Within PBEsol (partly with r2SCAN force constants) + T-matrix and Boltzmann transport, a lithium-for-carbon substitution (LiC) in 3C-silicon carbide (charge +3, Li relaxed off the site, like an interstitial beside a vacancy, no free-carrier scattering, 1e20 defects/cm³, 300 K, relaxation-time approximation) (remark: the same calculation in r2SCAN missed its lab check on dopants that give free carriers; the defect's scattering is probably a little low; may not be converged in the phonon mesh; from a small supercell, whose images affect the defect strongly) is found to have a ν at 50% cumulative κL of 2.0 THz and a phonon MFP Λ at κ_cum/κL = 50% of 2100 nm.

Within HSE06 (partly with r2SCAN force constants) + T-matrix and Boltzmann transport, a carbon-for-oxygen substitution (CO) in alpha-alumina [R-3c, No. 167] (charge +4, C relaxed off the site, like an interstitial beside a vacancy, no free-carrier scattering, 1e20 defects/cm³, 300 K, relaxation-time approximation) (remark: the same calculation in r2SCAN missed its lab check on dopants that give free carriers; the defect's scattering is probably a little low) is found to have a ν at 50% cumulative κL of 3.6 THz and a phonon MFP Λ at κ_cum/κL = 50% of 72 nm.